* amorphous Si₂N₂O (1.7 NH₂/nm², 3.4 OH/nm², 3.4 NH/nm²), reaction N-H* + Hf(NMe2)4 → N-Hf(NMe2)3* + HNMe2 (Hf(NMe2)4 = tetrakis(dimethylamido)hafnium) at a full inhibitor layer of (dimethylamino)trimethylsilane (bound by SiMe3(NMe2) + H* → SiC3H9* + C2H7N; 2.5 per nm²), supercell area of 1.18 nm²: HSE06-D3(BJ)//r2SCAN+rVV10 (remark: not checked against measurements; its edge-sharing tetrahedra may be unusually reactive; one patch of a glass that a learned potential made; the slab has a lower form) apparent barrier (transition state vs. separated reactants) 1.39 eV, activation barrier relative to the adsorbed state 2.10 eV, ΔE_TS, inhibited minus uninhibited surface, each at its best site 2.54 eV, E(adsorbed products) − E(separated reactants) 1.01 eV, ΔE, separated reactants → separated products 0.92 eV
* (0001) surface of wurtzite CoO bearing 5.7 bridging OH groups per square nanometre, representing cobalt native oxide, reaction O-H* + MoO2Cl2 → O-MoO2Cl* + HCl at a full inhibitor layer of 3-hexyne (bound by hexyne + H* → C6H11*; 2.8 per nm²), less one molecule per cell,, supercell area of 1.40 nm²: optB88-vdW//r2SCAN+rVV10 (remark: not checked against measurements; this method nearly closes the oxide's gap) apparent barrier (transition state vs. separated reactants) -1.53 eV, activation barrier relative to the adsorbed state 0.67 eV, ΔE_TS, inhibited minus uninhibited surface, each at its best site -0.10 eV
* bare (100) face of TiN, reaction Ru(EtCp)2 → C14H17Ru* + H* (by C-H scission, on the surface's metal atoms; Ru(EtCp)2 = bis(ethylcyclopentadienyl)ruthenium) at a full inhibitor layer of 1-octanethiol (bound by OctSH → C8H17S* + ½ H2; 5.6 per nm²), supercell area of 1.78 nm²: rev-vdW-DF2//r2SCAN+rVV10 (remark: not checked against measurements; from a constrained structure, not a true saddle) apparent barrier (transition state vs. separated reactants) 6.89 eV, ΔE_TS, inhibited minus uninhibited surface, each at its best site 6.40 eV
* bare (111) face of copper, reaction Mo(C6H6)2 → Mo(C6H6)* + C6H6*, supercell area of 0.88 nm²: RPBE//r2SCAN+rVV10 (remark: r2SCAN+rVV10 missed its lab check on barriers; a lower path may exist; a structure isn't fully relaxed; crowded by its periodic images) apparent barrier (transition state vs. separated reactants) 3.02 eV
* bare (0001) face of ruthenium, reaction Ru(acac)3 → Ru(acac)2* + acac* (Ru(acac)3 = tris(acetylacetonato)ruthenium) at a full inhibitor layer of (dimethylamino)trimethylsilane (bound by SiMe3(NMe2) → SiC5H14N* + ½ H2; 1.9 per nm²), less one molecule per cell,, supercell area of 1.57 nm²: optB88-vdW//r2SCAN+rVV10 (remark: not checked against measurements) apparent barrier (transition state vs. separated reactants) -0.75 eV, activation barrier relative to the adsorbed state 0.37 eV, ΔE_TS, inhibited minus uninhibited surface, each at its best site 2.16 eV, E(adsorbed products) − E(separated reactants) -2.13 eV
* a-HfO₂ slab with 6.7 surface OH per nm², reaction O-H* + LaCp3 → O-La(C5H5)2* + CpH (LaCp3 = tris(cyclopentadienyl)lanthanum) at a full inhibitor layer of (dimethylamino)trimethylsilane (bound by SiMe3(NMe2) + H* → SiC3H9* + C2H7N; 2.5 per nm²), less one molecule per cell,, supercell area of 1.19 nm²: HSE06-D3(BJ)//r2SCAN+rVV10 (remark: not checked against measurements; one patch of a glass that a learned potential made) apparent barrier (transition state vs. separated reactants) -0.31 eV, activation barrier relative to the adsorbed state 1.20 eV, ΔE_TS, inhibited minus uninhibited surface, each at its best site 1.03 eV, E(adsorbed products) − E(separated reactants) -0.84 eV, ΔE, separated reactants → separated products -1.63 eV
* amorphous MoO₃ surface bearing 4.1 OH groups per square nanometer, a model of the native oxide on Mo metal, reaction O-H* + HfCl4 → O-HfCl3* + HCl at a full inhibitor layer of pyridine (bound by pyridine → C5H4N* + H*; 2.0 per nm²), supercell area of 1.46 nm²: optB88-vdW//r2SCAN+rVV10 (remark: not checked against measurements; from a constrained structure, not a true saddle; its electronic state is in doubt; one patch of a glass that a learned potential made) apparent barrier (transition state vs. separated reactants) -1.33 eV, activation barrier relative to the adsorbed state 0.73 eV, ΔE_TS, inhibited minus uninhibited surface, each at its best site -0.67 eV
* amorphous Si3N4 with 4.3 NH2 and 4.3 NH per nm², reaction N-H* + HfCl4 → N-HfCl3* + HCl at a full inhibitor layer of octylphosphonic acid (bound by OctPO3H2 + NH2* → PC8H18O3* + NH3; 4.3 per nm²), less one molecule per cell,, 1.16 nm² cell: HSE06-D3(BJ)//r2SCAN+rVV10 (remark: not checked against measurements; its edge-sharing tetrahedra may be unusually reactive; one patch of a glass that a learned potential made; the reference layer relaxed to a lower form; the slab has a lower form) apparent barrier (transition state vs. separated reactants) 0.90 eV, activation barrier relative to the adsorbed state 1.32 eV, ΔE_TS, inhibited minus uninhibited surface, each at its best site 2.40 eV, E(adsorbed products) − E(separated reactants) 0.83 eV, ΔE, separated reactants → separated products 0.72 eV
* a-SiO₂ slab with 4.1 surface OH per nm², reaction CCTBA → Co2(CO)5(C6H10)* + CO (CCTBA = dicobalt hexacarbonyl tert-butylacetylene) at a full inhibitor layer of (dimethylamino)trimethylsilane (bound by SiMe3(NMe2) + H* → SiC3H9* + C2H7N; 2.8 per nm²), less one molecule per cell,, supercell area of 1.45 nm²: rev-vdW-DF2//r2SCAN+rVV10 (remark: not checked against measurements; from a constrained structure, not a true saddle; one patch of a glass that a learned potential made; the slab has a lower form) apparent barrier (transition state vs. separated reactants) 0.78 eV, activation barrier relative to the adsorbed state 1.57 eV, ΔE_TS, inhibited minus uninhibited surface, each at its best site 0.10 eV
* bare (111) face of platinum, reaction Hf(NMe2)4 → C8H23HfN4* + H* (by C-H scission; Hf(NMe2)4 = tetrakis(dimethylamido)hafnium) at a full inhibitor layer of butanal (bound by butanal → C4H7O* + ½ H2; 5.4 per nm²), less one molecule per cell,, supercell area of 1.67 nm²: r2SCAN+rVV10 (remark: not checked against measurements; the reference layer relaxed to a lower form) apparent barrier (transition state vs. separated reactants) 0.12 eV, activation barrier relative to the adsorbed state 0.91 eV, ΔE_TS, inhibited minus uninhibited surface, each at its best site 3.64 eV
* amorphous WO₃ with 4.1 OH/nm² (model of the native oxide on W), reaction O-H* + MoCl5 → O-MoCl4* + HCl at a full inhibitor layer of acetic acid (bound by AcOH + OH* → C2H3O2* + H2O; 3.4 per nm²), supercell area of 1.46 nm²: HSE06-D3(BJ)//r2SCAN+rVV10 (remark: not checked against measurements; an unconfirmed saddle; its electronic state is in doubt; may be too low, as electrons probably enter the slab's coarsely sampled conduction band; one patch of a glass that a learned potential made) apparent barrier (transition state vs. separated reactants) 0.82 eV, activation barrier relative to the adsorbed state 2.14 eV, ΔE_TS, inhibited minus uninhibited surface, each at its best site 1.07 eV
* W(110)-(2×1)-O (0.5 ML, threefold hollow sites), reaction MoCl5 → MoCl4* + Cl* at a full inhibitor layer of butanethiol (bound by BuSH → C4H9S* + ½ H2; 5.3 per nm²), less one molecule per cell,, supercell area of 1.70 nm²: rev-vdW-DF2//r2SCAN+rVV10 (remark: not checked against measurements; an unconfirmed saddle; the reference layer relaxed to a lower form) apparent barrier (transition state vs. separated reactants) -0.59 eV, ΔE_TS, inhibited minus uninhibited surface, each at its best site 1.18 eV
* 4H-SiC(0001) with 1 ML of H (one atop each surface Si), reaction Si-H* + Ru(PhEt)(Et-chd) → Si-Ru(PhEt)(Et-chd·H)* (Ru(PhEt)(Et-chd) = (1-ethyl-1,4-cyclohexadiene)(ethylbenzene)ruthenium), supercell area of 0.98 nm²: optB88-vdW//r2SCAN+rVV10 (remark: r2SCAN+rVV10 missed its lab check on barriers; a lower path may exist; its electronic state is in doubt; on the hexagonally stacked one of this polytype's two terraces; the path was followed in a higher electronic state; the saddle may be that of another motion) apparent barrier (transition state vs. separated reactants) 2.06 eV
* bare Co(0001), reaction MoCl5 → MoCl4* + Cl* at a full inhibitor layer of butylphosphonic acid (bound by BuPO3H2 → PC4H10O3* + ½ H2; 5.4 per nm²), 1.47 nm² cell: r2SCAN+rVV10 (remark: not checked against measurements; a surface atom is drawn up, over an unknown barrier; from a constrained structure, not a true saddle; the true top may be higher) apparent barrier (transition state vs. separated reactants) 2.09 eV
* Mo(110)-(2×1)-O (0.5 ML, threefold hollow sites), reaction MoF6 → MoF5* + F*, supercell area of 1.12 nm²: RPBE//r2SCAN+rVV10 (remark: r2SCAN+rVV10 missed its lab check on barriers; from a constrained structure, not a true saddle; its electronic state is in doubt) apparent barrier (transition state vs. separated reactants) 0.24 eV
* Ge(100)-(2×1), with one H on each dimer atom, reaction Ge-H* + MoOCl4 → Ge-(MoOCl4·H)*, 1.28 nm² cell: r2SCAN+rVV10 (remark: this method missed its lab check on barriers; a higher saddle may lie on the way) apparent barrier (transition state vs. separated reactants) 0.07 eV
* bare cubic TaN(100), distorted, reaction Ta(NMe2)5 → Ta(NMe2)4* + NMe2* (Ta(NMe2)5 = pentakis(dimethylamido)tantalum) at a full inhibitor layer of acetic acid (bound by AcOH → C2H3O2* + ½ H2; 5.2 per nm²), 1.54 nm² cell: optB88-vdW//r2SCAN+rVV10 (remark: not checked against measurements; from a constrained structure, not a true saddle; its electronic state is in doubt; the ideal slab's distortion is peculiar to this cell) apparent barrier (transition state vs. separated reactants) 3.44 eV, activation barrier relative to the adsorbed state 4.21 eV, ΔE_TS, inhibited minus uninhibited surface, each at its best site 5.79 eV
* a-Al₂O₃ slab with 7.2 surface OH per nm², reaction O-H* + MoCl5 → O-MoCl4* + HCl at a full inhibitor layer of benzoic acid (bound by PhCOOH + OH* → C7H5O2* + H2O; 4.5 per nm²), less one molecule per cell,, supercell area of 1.11 nm²: HSE06-D3(BJ)//r2SCAN+rVV10 (remark: not checked against measurements; an unconfirmed saddle; one patch of a glass that a learned potential made; other bonds change too; the slab has a lower form) apparent barrier (transition state vs. separated reactants) -0.08 eV, activation barrier relative to the adsorbed state 0.81 eV, ΔE_TS, inhibited minus uninhibited surface, each at its best site 1.37 eV
* Cu2O(100) with 5.6 bridging OH per nm² (a model of copper's native oxide), carrying the product of Ru(cymene)(chd) → C16H21Ru* + H* (by C-H scission, and then H2O leaves to the gas, taking the surface's OH with it), reaction Ru(cymene)(C6H7)* + H2 → Ru(C6H7)(H2)* + cymene (with the co-reactant's H-H bond parted), supercell area of 1.43 nm²: optB88-vdW//r2SCAN+rVV10 (remark: not checked against measurements; a lower path may exist; from a constrained structure, not a true saddle; the precursor's own reaction is doubtful) apparent barrier (transition state vs. separated reactants) 1.34 eV
* a-InGaZnO₄ slab with 6.9 surface OH per nm², reaction HfCl4 → HfCl3* + Cl* at a full inhibitor layer of butanethiol (bound by BuSH + OH* → C4H9S* + H2O; 5.2 per nm²), supercell area of 1.16 nm²: HSE06-D3(BJ)//r2SCAN+rVV10 (remark: not checked against measurements; a surface atom is drawn up, over an unknown barrier; one patch of a glass that a learned potential made; the slab has a lower form; the top may be a constrained point on the way into the layer) apparent barrier (transition state vs. separated reactants) 0.25 eV, ΔE_TS, inhibited minus uninhibited surface, each at its best site 2.11 eV
* bare Rh(111), reaction Hf(NMe2)4 → C8H23HfN4* + H* (by C-H scission; Hf(NMe2)4 = tetrakis(dimethylamido)hafnium) at a full inhibitor layer of aniline (bound by aniline → C6H6N* + ½ H2; 3.0 per nm²), less one molecule per cell,, 0.99 nm² cell: optB88-vdW//r2SCAN+rVV10 (remark: not checked against measurements; its electronic state is in doubt; r2SCAN+rVV10's magnetism here may be an artefact) apparent barrier (transition state vs. separated reactants) -1.07 eV, activation barrier relative to the adsorbed state 0.40 eV, ΔE_TS, inhibited minus uninhibited surface, each at its best site 1.73 eV, E(adsorbed products) − E(separated reactants) -1.63 eV
* amorphous Ta2O5 with 4.7 OH per nm², reaction O-H* + MoCl5 → O-MoCl4* + HCl at a full inhibitor layer of butanethiol (bound by BuSH + OH* → C4H9S* + H2O; 3.1 per nm²), less one molecule per cell,, 1.27 nm² cell: rev-vdW-DF2//r2SCAN+rVV10 (remark: not checked against measurements; from a constrained structure, not a true saddle; one patch of a glass that a learned potential made; the products lie above the transition state; the slab has a lower form) apparent barrier (transition state vs. separated reactants) -0.39 eV, ΔE_TS, inhibited minus uninhibited surface, each at its best site 1.55 eV